Relaxed structures from a DFT study of interstitial O near the interface of SiO2 on GaN(1-100)

They can include metastable forms and reference structures, such as a clean host or a free molecule. Learned potentials proposed many of the starting structures, and made any amorphous part.

A periodic cell (Ga80H4N80O71Si35), relaxed in r2SCAN:
270
Lattice="12.7344 0 0 0 10.3688 0 -0.7418 0.9081 25.2844" pbc="T T T"
N 10.897 4.715 0.403
Ga 10.915 2.743 0.583
Ga 10.943 7.948 0.635
Ga 1.403 8.059 0.612
N 10.862 9.903 0.643
N 1.476 10.048 0.592
Ga 1.415 2.812 0.67
N 7.716 4.633 0.7
N 1.408 4.766 0.662
N 4.588 4.874 0.662
Ga 7.747 8.034 0.69
Ga 4.605 2.91 0.803
Ga 4.562 8.096 0.829
N 4.634 10.045 0.829
Ga 7.744 2.72 0.942
N 7.709 10.002 0.901
Ga 12.531 0.254 1.487
Ga 9.347 5.38 1.538
Ga 12.489 5.439 1.458
N 12.523 2.205 1.562
Ga 2.971 5.502 1.605
N 9.353 7.328 1.615
N 12.554 7.39 1.58
Ga 9.359 0.229 1.718
Ga 2.993 0.307 1.688
N 9.418 2.173 1.72
N 2.99 2.257 1.676
Ga 6.185 5.45 1.671
N 2.927 7.443 1.68
N 6.174 7.393 1.691
Ga 6.162 0.291 1.836
N 6.124 2.229 1.831
N 12.511 4.803 3.337
Ga 12.519 2.841 3.403
N 2.975 4.829 3.438
N 9.356 4.792 3.41
Ga 12.536 8.024 3.414
N 12.536 9.989 3.365
Ga 9.383 2.84 3.514
Ga 2.973 2.875 3.497
N 6.163 4.821 3.503
Ga 2.946 8.048 3.505
Ga 6.171 8.022 3.526
Ga 9.361 7.989 3.453
N 9.361 9.945 3.518
N 2.973 10.004 3.495
Ga 6.159 2.872 3.606
N 6.158 9.97 3.608
Ga 1.353 5.448 4.334
Ga 10.953 5.437 4.336
Ga 7.782 0.247 4.447
Ga 10.972 0.241 4.372
Ga 1.357 0.269 4.363
N 1.362 2.224 4.371
N 4.544 2.223 4.45
N 7.787 2.205 4.441
N 10.972 2.197 4.403
Ga 7.782 5.441 4.388
Ga 4.553 5.464 4.399
N 1.357 7.399 4.406
N 4.548 7.409 4.417
N 7.777 7.385 4.413
N 10.964 7.386 4.379
Ga 4.547 0.27 4.451
Ga 10.947 2.847 6.228
Ga 1.365 2.855 6.21
N 1.364 4.81 6.184
N 4.563 4.815 6.233
N 7.773 4.803 6.226
N 10.941 4.803 6.188
Ga 1.37 8.038 6.24
Ga 7.771 8.029 6.248
Ga 10.961 8.026 6.222
N 1.37 9.993 6.204
N 10.957 9.98 6.213
Ga 7.777 2.85 6.264
Ga 4.558 2.862 6.266
Ga 4.552 8.039 6.256
N 4.55 9.988 6.266
N 7.77 9.98 6.269
Ga 2.95 0.262 7.15
Ga 6.159 0.259 7.147
N -0.211 2.209 7.149
N 2.953 2.215 7.135
Ga 6.174 5.447 7.137
Ga 9.366 5.438 7.148
Ga 12.518 5.444 7.138
Ga 2.952 5.453 7.125
N 6.158 7.396 7.145
N 9.375 7.39 7.149
Ga -0.204 10.624 7.15
N 6.17 2.215 7.151
N 9.366 2.209 7.177
N -0.198 7.396 7.193
N 2.954 7.404 7.182
Ga 9.373 10.623 7.152
Ga 9.35 2.85 9.017
Ga -0.225 2.853 8.974
Ga 2.96 2.858 8.956
Ga 6.174 2.86 8.979
N -0.226 4.808 8.98
N 2.953 4.815 8.956
N 6.18 4.811 8.973
N 9.36 4.799 8.99
Ga -0.183 8.034 9.044
Ga 2.955 8.046 9.033
Ga 6.155 8.036 8.978
Ga 9.379 8.033 8.979
N -0.207 9.982 8.981
N 2.954 9.991 8.978
N 6.154 9.986 8.967
N 9.361 9.988 8.985
N 1.37 2.198 9.849
N 4.571 2.211 9.847
Ga 4.565 5.457 9.847
N 7.77 7.376 9.842
N 7.745 2.227 9.943
N 10.938 2.214 9.942
Ga 7.774 5.423 9.923
Ga 1.365 5.472 9.889
N 4.56 7.408 9.93
Ga 1.376 10.604 9.923
Ga 4.556 10.623 9.879
Ga 7.743 10.641 9.864
Ga 10.95 10.623 9.913
Ga 10.93 5.427 9.954
N 10.956 7.382 9.95
N 1.398 7.417 10.052
Ga 1.379 2.884 11.629
N 4.566 4.823 11.649
Ga 7.778 8.048 11.627
Ga 4.554 2.863 11.65
N 1.354 4.85 11.697
N 1.373 9.953 11.744
N 4.545 9.989 11.691
N 7.725 9.994 11.663
N 10.949 9.963 11.731
Ga 7.717 2.85 11.805
Ga 10.946 2.861 11.782
N 7.787 4.79 11.781
N 10.903 4.809 11.81
Ga 10.957 8.012 11.777
Ga 4.594 8.059 11.769
Ga 1.402 8.036 11.974
N 2.954 2.22 12.495
N -0.158 2.157 12.614
N 9.338 2.161 12.641
Ga 6.145 5.392 12.631
Ga 2.985 5.454 12.605
N 6.247 7.35 12.577
N 9.313 7.427 12.644
Ga 6.136 10.568 12.648
Ga 9.324 10.597 12.591
N 6.096 2.161 12.716
Ga -0.202 10.552 12.707
Ga 2.965 10.619 12.682
Ga -0.21 5.38 12.752
Ga 9.331 5.442 12.819
N -0.24 7.331 12.91
N 3.112 7.448 12.979
H 9.359 2.44 13.625
Si 2.905 2.866 14.133
O 2.902 4.442 14.062
Si 0.045 2.77 14.247
O 6.005 4.433 14.17
Si 6.352 7.974 14.224
Si 9.196 8.189 14.248
O 6.062 9.545 14.166
O 9.137 9.785 14.187
H 2.898 10.271 14.158
Si 5.764 2.862 14.324
O -0.204 4.349 14.257
O -0.219 9.606 14.283
Si 12.138 8.067 14.529
O 9.359 5 14.597
Si 3.618 7.589 14.742
O 1.522 2.32 14.779
O 4.28 2.366 14.806
O 5.157 7.092 14.888
O 7.8 7.608 14.876
O 10.581 7.756 14.929
O 11.678 1.91 15.059
O 6.672 2.183 15.442
O 2.537 6.543 15.4
O 3.678 8.93 15.682
O 0.098 7.343 15.785
Si 9.306 4.682 16.176
O 3.205 5.62 16.318
Si 11.34 2.267 16.594
O 10.329 3.493 16.562
O 7.859 4.129 16.636
Si 7.208 2.685 16.879
O 8.168 1.446 17.201
O 9.635 5.86 17.232
O -0.02 2.703 17.314
Si 3.888 9.132 17.294
O 10.726 0.995 17.376
Si 0.117 7.527 17.4
O 0.424 9.107 17.584
O 2.801 10.266 17.697
Si 2.844 6.271 17.789
O 1.262 6.524 17.974
O 3.61 7.676 17.954
O 5.287 9.569 18.015
O 6.179 2.877 18.103
Si 9.333 1.059 18.205
O 11.514 7.232 18.238
Si 1.435 9.942 18.509
Si 10.128 6.501 18.626
O 3.507 5.15 18.725
Si 0.407 2.461 18.85
O 9.027 10.018 18.855
O 0.779 0.913 19.084
O 1.649 3.399 19.146
O 8.963 7.493 19.132
O 9.422 2.244 19.308
Si 5.716 2.469 19.594
O 4.117 2.68 19.596
Si 3.068 3.89 19.64
Si 5.631 9.752 19.62
O 1.824 8.946 19.697
O 11.954 2.908 19.83
O 6.038 0.924 19.892
O 10.395 5.542 19.929
Si 8.566 8.862 19.864
O 6.949 8.898 20.06
Si 10.569 2.374 20.447
O 4.325 9.387 20.533
O 6.414 3.346 20.776
Si 2.898 8.654 20.847
O 3.181 7.073 20.904
O 10.847 0.88 20.962
O 3.005 4.445 21.15
O 8.108 5.322 21.157
O 9.427 9.043 21.245
Si 9.711 5.053 21.324
O 5.364 5.699 21.255
O 10.028 3.468 21.5
Si 6.647 4.742 21.561
Si 3.776 5.774 21.626
O 12.067 8.972 21.784
Si 10.71 9.88 21.81
O 2.078 9.085 22.162
O 10.316 5.753 22.693
Si 0.595 9.271 22.797
O 0.345 10.866 23.101
O 6.688 4.678 23.187
O 3.416 5.83 23.206
O 10.549 10.416 23.322
O 2.65 0.911 23.837
O 8.227 11.055 23.817
O 8.262 6.621 23.939
O 5.443 11.101 23.885
Si 9.869 6.471 24.088
O 5.627 6.837 24.119
Si 1.111 1.296 24.249
O 0.549 8.424 24.169
Si 9.761 1.044 24.282
Si 6.893 5.868 24.253
O 10.113 2.608 24.356
O 0.793 2.859 24.353
Si 4.042 6.672 24.412
O 10.441 7.93 24.352
Si 6.879 1.188 24.542
Si 4.046 1.33 24.5
O 4.092 2.927 24.543
O 3.499 8.159 24.54
H 7.04 8.745 24.466
O 6.985 2.759 24.666
H 0.705 6.022 24.983

A periodic cell (Ga80H4N80O71Si35), relaxed in r2SCAN:
270
Lattice="12.7344 0 0 0 10.3688 0 -0.7418 0.9081 25.2844" pbc="T T T"
N 10.886 4.691 0.408
Ga 10.908 2.72 0.587
N 4.565 4.845 0.62
Ga 10.932 7.93 0.648
Ga 1.392 8.047 0.606
N 1.463 10.037 0.599
Ga 1.405 2.798 0.688
N 7.7 4.609 0.681
N 1.394 4.75 0.666
Ga 7.737 8.018 0.686
N 10.85 9.884 0.659
Ga 4.592 2.888 0.803
Ga 4.55 8.064 0.801
N 4.622 10.018 0.824
Ga 7.732 2.701 0.948
N 7.698 9.989 0.898
Ga 12.521 0.238 1.499
Ga 9.33 5.359 1.533
Ga 12.478 5.423 1.464
N 12.513 2.189 1.576
Ga 6.164 5.429 1.643
Ga 2.965 5.484 1.593
N 9.339 7.309 1.62
N 12.548 7.375 1.587
Ga 9.346 0.211 1.726
Ga 2.986 0.286 1.692
N 2.982 2.237 1.687
N 9.408 2.155 1.724
N 2.92 7.426 1.673
N 6.159 7.373 1.681
Ga 6.148 0.269 1.835
N 6.111 2.208 1.835
N 12.51 4.79 3.346
Ga 12.516 2.828 3.416
N 2.973 4.815 3.434
N 9.351 4.778 3.411
Ga 12.536 8.01 3.422
N 12.535 9.975 3.376
Ga 9.38 2.826 3.52
Ga 2.97 2.86 3.506
N 6.152 4.806 3.487
Ga 2.945 8.03 3.502
Ga 6.161 8.003 3.519
Ga 9.354 7.972 3.46
N 9.357 9.931 3.527
N 2.971 9.987 3.5
Ga 6.153 2.857 3.609
N 6.154 9.953 3.61
Ga 1.355 5.434 4.34
Ga 10.951 5.424 4.34
Ga 10.97 0.228 4.38
Ga 1.358 0.256 4.373
N 1.361 2.212 4.387
N 7.783 2.193 4.448
N 10.97 2.186 4.415
Ga 4.548 5.448 4.401
Ga 7.77 5.427 4.381
N 1.359 7.386 4.415
N 4.543 7.394 4.424
N 7.766 7.371 4.416
N 10.961 7.374 4.386
Ga 7.777 0.234 4.452
Ga 4.545 0.254 4.458
N 4.541 2.209 4.463
Ga 1.371 2.844 6.227
Ga 10.957 2.84 6.242
N 1.372 4.8 6.196
N 4.56 4.804 6.241
N 7.766 4.793 6.222
N 10.95 4.796 6.197
Ga 10.966 8.018 6.23
N 1.378 9.983 6.215
N 10.966 9.972 6.224
Ga 7.782 2.84 6.272
Ga 4.56 2.85 6.279
Ga 1.379 8.027 6.251
Ga 4.553 8.026 6.266
Ga 7.766 8.019 6.252
N 4.555 9.976 6.275
N 7.773 9.971 6.276
Ga 2.955 5.44 7.149
Ga 6.17 5.437 7.145
Ga 9.362 5.433 7.136
N 9.374 7.385 7.149
N -0.203 2.205 7.177
N 2.957 2.206 7.161
N 6.175 2.205 7.161
N 9.376 2.204 7.19
Ga -0.205 5.437 7.152
N -0.19 7.389 7.206
N 2.96 7.393 7.205
N 6.157 7.387 7.163
Ga -0.194 10.617 7.163
Ga 2.957 10.619 7.164
Ga 6.164 10.617 7.158
Ga 9.379 10.617 7.156
Ga 2.973 2.846 8.986
Ga 9.377 2.849 9.032
Ga -0.204 2.853 9.009
Ga 6.187 2.853 8.988
N -0.207 4.81 9.003
N 2.955 4.803 8.99
N 6.174 4.804 8.984
N 9.355 4.798 8.97
Ga 6.155 8.027 9.002
Ga 9.383 8.037 8.976
N -0.185 9.981 8.997
N 2.969 9.98 8.993
N 6.167 9.977 8.978
N 9.379 9.992 8.99
Ga -0.165 8.031 9.058
Ga 2.968 8.033 9.061
N 1.386 2.198 9.905
N 4.59 2.194 9.865
N 7.769 2.224 9.941
Ga 4.566 5.449 9.883
Ga 7.775 5.424 9.915
Ga 10.919 5.436 9.921
Ga 1.379 5.459 9.943
N 7.779 7.377 9.852
N 10.96 7.391 9.941
Ga 1.398 10.599 9.943
Ga 4.572 10.602 9.899
Ga 7.76 10.639 9.869
Ga 10.969 10.638 9.916
N 10.965 2.226 9.992
N 4.564 7.397 9.979
N 1.415 7.404 10.087
Ga 7.79 8.054 11.638
Ga 1.419 2.872 11.698
Ga 4.599 2.857 11.663
N 4.566 4.813 11.687
N 4.569 9.955 11.708
N 7.754 9.998 11.669
N 10.975 9.993 11.734
Ga 7.762 2.858 11.794
N 1.351 4.836 11.785
N 7.787 4.797 11.763
N 10.867 4.826 11.754
Ga 4.595 8.021 11.847
Ga 10.961 8.045 11.758
N 1.411 9.951 11.762
Ga 10.991 2.885 11.855
Ga 1.434 8.03 12.014
N 3.018 2.206 12.532
Ga 6.165 5.395 12.648
N 6.274 7.351 12.615
N 9.334 7.454 12.646
Ga 6.162 10.559 12.65
Ga 9.348 10.618 12.599
N -0.091 2.184 12.739
N 6.156 2.152 12.698
N 9.371 2.181 12.673
Ga -0.27 5.446 12.677
Ga 2.999 5.391 12.714
Ga -0.173 10.547 12.712
Ga 3.007 10.596 12.707
Ga 9.316 5.47 12.799
N -0.233 7.375 12.864
N 3.117 7.355 13.123
H 9.352 2.45 13.661
Si 3.041 2.78 14.194
O 2.999 4.366 14.189
O 6.028 4.423 14.174
O 11.851 4.671 14.239
O 6.095 9.567 14.182
O 9.206 9.808 14.194
H 2.971 10.215 14.168
Si 5.88 2.841 14.309
Si 6.39 7.997 14.26
Si 9.239 8.21 14.258
O -0.166 9.598 14.277
Si 0.25 2.555 14.426
Si 12.173 8.063 14.503
O 9.121 5.133 14.58
O 4.433 2.282 14.826
O 0.357 4.142 14.829
O 1.738 2.079 14.873
Si 3.654 7.473 14.9
O 7.845 7.67 14.909
O 10.625 7.761 14.934
O 5.239 7.096 14.954
O 11.852 1.727 15.181
O 6.873 2.22 15.391
O 0.187 7.328 15.725
O 3.681 8.906 15.696
O 2.897 6.417 15.857
Si 9.225 4.673 16.115
O 10.085 3.298 16.155
Si 11.192 2.229 16.561
O 7.803 4.211 16.743
Si 7.182 2.739 16.897
O 9.777 5.707 17.233
O 10.584 0.918 17.267
Si 0.118 7.541 17.346
Si 3.894 9.162 17.298
O 8.031 1.489 17.414
O -0.424 2.92 17.483
Si 2.806 6.393 17.49
O 0.445 9.116 17.515
O 2.812 10.316 17.656
O 1.255 6.539 17.925
O 6.008 2.935 17.98
O 3.603 7.716 17.987
O 5.298 9.607 17.997
Si 9.31 1.073 18.248
O 3.455 5.091 18.195
O 11.502 7.276 18.177
Si 1.421 10.007 18.428
Si 10.148 6.493 18.593
O 0.702 0.988 18.88
Si 0.32 2.548 18.862
O 1.607 3.463 18.945
O 8.953 7.499 19.041
O 9.046 10.057 18.954
O 9.616 2.314 19.244
Si 3.034 4.018 19.35
Si 5.644 2.544 19.504
O 4.051 2.783 19.529
Si 5.634 9.831 19.596
O 1.795 9.095 19.688
O 6.024 1.014 19.826
O 10.42 5.588 19.936
Si 8.555 8.835 19.858
O 6.935 8.943 20.044
O 12.092 2.876 20.107
Si 10.616 2.383 20.518
O 4.307 9.547 20.509
O 6.399 3.426 20.652
O 2.958 4.699 20.808
Si 2.89 8.795 20.819
O 3.25 7.239 20.873
O 10.736 0.868 21.026
O 8.114 5.373 21.127
O 5.38 5.767 21.184
Si 9.711 5.082 21.315
O 9.417 8.95 21.252
O 9.984 3.491 21.505
Si 6.643 4.787 21.493
Si 3.784 5.882 21.504
O 12.054 8.978 21.777
Si 10.667 9.837 21.83
O 2.058 9.156 22.15
O 10.32 5.759 22.692
Si 0.576 9.295 22.791
O 6.669 4.668 23.121
O 3.425 5.817 23.095
O 0.303 10.884 23.113
O 10.517 10.345 23.356
O 2.628 0.9 23.842
O 8.215 11.051 23.82
O 8.252 6.586 23.933
O 5.431 11.089 23.884
Si 9.859 6.451 24.093
O 5.611 6.802 24.098
Si 6.878 5.832 24.224
O 0.543 8.434 24.156
Si 9.753 1.014 24.293
Si 1.092 1.295 24.258
O 10.122 2.575 24.361
O 0.789 2.86 24.367
Si 4.02 6.629 24.35
O 10.43 7.905 24.371
Si 6.865 1.183 24.541
Si 4.03 1.311 24.499
O 4.078 2.907 24.543
O 3.477 8.117 24.514
H 7.033 8.72 24.463
O 6.967 2.757 24.661
H 0.686 5.994 24.983

A periodic cell (Ga80H4N80O71Si35, charge +1, net moment 1 μB), relaxed in r2SCAN:
270
Lattice="12.7344 0 0 0 10.3688 0 -0.7418 0.9081 25.2844" pbc="T T T"
N 10.893 4.703 0.414
Ga 10.909 2.73 0.588
N 4.575 4.846 0.626
Ga 1.394 8.05 0.604
N 1.464 10.039 0.599
Ga 1.407 2.801 0.683
N 7.71 4.613 0.69
N 1.398 4.753 0.667
Ga 10.938 7.94 0.652
Ga 7.739 8.023 0.706
N 10.852 9.891 0.654
Ga 4.595 2.889 0.799
Ga 4.549 8.066 0.8
N 4.623 10.019 0.826
Ga 7.734 2.704 0.945
N 7.7 9.988 0.902
Ga 12.524 0.244 1.494
Ga 9.337 5.362 1.537
Ga 12.484 5.428 1.465
N 12.515 2.193 1.574
Ga 6.17 5.428 1.647
Ga 2.969 5.486 1.591
N 9.343 7.313 1.624
N 12.552 7.38 1.59
Ga 9.35 0.217 1.723
Ga 2.986 0.288 1.688
N 2.984 2.239 1.684
N 9.409 2.16 1.726
N 2.922 7.427 1.673
N 6.161 7.373 1.683
Ga 6.147 0.272 1.834
N 6.114 2.21 1.834
N 12.51 4.792 3.348
Ga 12.516 2.83 3.412
N 2.974 4.816 3.434
N 9.351 4.781 3.417
Ga 12.537 8.014 3.421
N 12.533 9.978 3.375
Ga 9.379 2.828 3.519
Ga 2.97 2.861 3.501
N 6.155 4.807 3.493
Ga 2.944 8.032 3.498
Ga 6.16 8.006 3.521
Ga 9.354 7.978 3.463
N 9.356 9.934 3.527
N 2.97 9.989 3.499
Ga 6.153 2.858 3.607
N 6.153 9.954 3.611
Ga 1.356 5.436 4.336
Ga 10.952 5.426 4.338
Ga 7.775 0.236 4.449
Ga 10.97 0.231 4.376
Ga 1.357 0.258 4.368
N 1.361 2.213 4.385
N 7.782 2.195 4.45
N 10.969 2.188 4.415
Ga 4.548 5.449 4.398
Ga 7.771 5.428 4.383
N 1.36 7.387 4.415
N 4.543 7.394 4.424
N 7.766 7.372 4.417
N 10.962 7.375 4.387
Ga 4.543 0.256 4.454
N 4.54 2.21 4.462
Ga 1.368 2.845 6.22
Ga 10.952 2.84 6.237
N 1.37 4.8 6.195
N 4.559 4.804 6.243
N 7.763 4.794 6.23
N 10.946 4.796 6.199
Ga 1.377 8.028 6.246
Ga 10.963 8.02 6.227
N 1.375 9.983 6.214
N 10.961 9.973 6.224
Ga 7.777 2.84 6.271
Ga 4.557 2.851 6.275
Ga 4.551 8.027 6.262
Ga 7.762 8.021 6.251
N 4.552 9.977 6.274
N 7.768 9.971 6.276
Ga -0.207 5.439 7.141
Ga 2.954 5.441 7.14
Ga 6.166 5.438 7.146
Ga 9.36 5.434 7.134
N 9.371 7.384 7.15
Ga 9.373 10.618 7.15
N -0.207 2.204 7.173
N 2.953 2.206 7.158
N 6.17 2.206 7.164
N 9.371 2.205 7.191
N -0.193 7.39 7.205
N 2.958 7.393 7.204
N 6.153 7.387 7.165
Ga -0.198 10.617 7.154
Ga 2.955 10.62 7.156
Ga 6.159 10.618 7.154
Ga 2.967 2.845 8.977
Ga 9.364 2.846 9.027
Ga -0.212 2.852 8.996
Ga 6.178 2.853 8.987
N -0.212 4.809 8.999
N 2.953 4.802 8.986
N 6.168 4.805 8.993
N 9.351 4.796 8.981
Ga 6.149 8.028 8.999
Ga 9.373 8.037 8.972
N -0.192 9.981 8.995
N 2.966 9.98 8.99
N 6.16 9.977 8.98
N 9.369 9.991 8.988
Ga -0.17 8.032 9.051
Ga 2.966 8.034 9.053
N 1.376 2.198 9.898
N 4.578 2.195 9.866
N 7.759 2.225 9.946
Ga 4.559 5.449 9.883
Ga 7.767 5.426 9.918
Ga 10.918 5.437 9.906
Ga 1.379 5.462 9.916
N 7.773 7.377 9.855
N 10.956 7.388 9.94
Ga 1.394 10.6 9.928
Ga 4.566 10.603 9.895
Ga 7.751 10.64 9.867
Ga 10.958 10.636 9.903
N 10.957 2.225 9.985
N 4.558 7.397 9.981
N 1.411 7.404 10.084
Ga 7.779 8.057 11.636
Ga 1.403 2.87 11.684
Ga 4.581 2.854 11.66
N 4.55 4.811 11.695
Ga 10.942 8.05 11.749
N 4.561 9.958 11.711
N 7.743 10.001 11.671
N 10.957 9.992 11.724
Ga 7.741 2.855 11.795
Ga 10.969 2.868 11.835
N 1.343 4.837 11.766
N 7.782 4.796 11.776
N 10.874 4.82 11.767
Ga 4.591 8.024 11.844
N 1.411 9.95 11.753
Ga 1.444 8.032 12.002
N 2.991 2.205 12.53
Ga 6.152 5.401 12.645
Ga -0.26 5.496 12.593
N 6.266 7.353 12.614
N 9.327 7.452 12.646
Ga 9.332 10.616 12.599
N -0.113 2.167 12.728
N 6.129 2.158 12.703
N 9.356 2.181 12.669
Ga 2.991 5.401 12.709
Ga -0.184 10.519 12.677
Ga 3.002 10.595 12.7
Ga 6.154 10.562 12.657
Ga 9.305 5.476 12.8
N -0.237 7.387 12.862
N 3.11 7.359 13.121
H 9.343 2.45 13.656
Si 2.983 2.781 14.185
O 2.833 4.363 14.177
O 5.996 4.437 14.176
O 11.856 4.619 14.191
O 6.098 9.566 14.186
O 9.198 9.807 14.196
H 2.966 10.228 14.171
Si 5.84 2.856 14.309
Si 6.386 7.994 14.261
Si 9.233 8.21 14.258
O -0.162 9.607 14.267
Si 0.192 2.443 14.414
Si 12.172 8.076 14.508
O 9.26 5.098 14.59
O 4.379 2.333 14.829
O 0.236 4.097 14.829
O 1.686 2.056 14.871
Si 3.649 7.48 14.907
O 7.844 7.647 14.899
O 10.624 7.767 14.928
O 5.232 7.098 14.953
O 11.744 1.688 15.156
O 6.814 2.206 15.384
O 0.179 7.332 15.726
O 3.676 8.913 15.7
O 2.893 6.412 15.85
Si 9.283 4.685 16.151
O 10.229 3.379 16.305
Si 11.262 2.214 16.614
O 7.842 4.183 16.666
Si 7.222 2.716 16.866
O 8.14 1.473 17.267
O 9.745 5.766 17.253
Si 3.905 9.156 17.31
O 10.677 0.966 17.43
O -0.172 2.803 17.351
Si 0.122 7.555 17.355
Si 2.81 6.385 17.489
O 0.451 9.132 17.512
O 2.819 10.302 17.68
O 1.257 6.543 17.915
O 6.126 2.917 18.016
O 3.625 7.698 17.978
O 5.307 9.603 18.006
O 3.445 5.071 18.18
O 11.506 7.295 18.184
Si 9.296 1.076 18.274
Si 1.436 9.979 18.462
Si 10.154 6.52 18.624
Si 0.378 2.507 18.846
O 8.982 10.046 18.923
O 0.75 0.952 18.987
O 1.635 3.44 19.039
O 8.953 7.503 19.081
O 9.453 2.302 19.32
Si 3.077 4.005 19.362
Si 5.699 2.535 19.525
O 4.108 2.779 19.491
Si 5.634 9.825 19.61
O 1.805 9.011 19.677
O 6.059 0.999 19.84
O 11.993 2.903 19.92
O 10.447 5.602 19.948
Si 8.536 8.843 19.877
O 6.918 8.922 20.075
Si 10.58 2.389 20.489
O 4.294 9.564 20.506
O 6.42 3.415 20.691
O 3.037 4.687 20.817
Si 2.898 8.777 20.828
O 3.295 7.234 20.898
O 10.784 0.876 20.983
O 8.15 5.36 21.142
O 5.434 5.781 21.197
Si 9.748 5.088 21.331
O 9.414 8.993 21.253
O 10.044 3.502 21.521
Si 6.679 4.784 21.515
Si 3.839 5.878 21.519
O 12.053 8.981 21.776
Si 10.681 9.862 21.816
O 2.056 9.156 22.144
O 10.343 5.773 22.708
Si 0.576 9.295 22.789
O 6.695 4.678 23.143
O 3.465 5.802 23.105
O 0.308 10.884 23.111
O 10.524 10.385 23.334
O 2.63 0.898 23.842
O 8.214 11.046 23.823
O 8.265 6.61 23.944
O 5.431 11.081 23.886
Si 9.873 6.469 24.101
O 5.629 6.822 24.116
Si 6.895 5.848 24.235
O 0.547 8.435 24.155
Si 9.751 1.027 24.29
Si 1.094 1.296 24.255
O 10.107 2.59 24.364
O 0.789 2.861 24.364
Si 4.036 6.631 24.358
O 10.441 7.925 24.375
Si 6.864 1.18 24.541
Si 4.032 1.31 24.497
O 4.083 2.905 24.543
O 3.479 8.114 24.515
H 7.047 8.725 24.476
O 6.963 2.752 24.663
H 0.689 5.999 24.984
